crystal, space group, system, theory, calculated band gap [eV]
ordered Sn0.5Ge0.5Te, Pmn21, at p = 3 GPa, rev-vdW-DF2, 0.0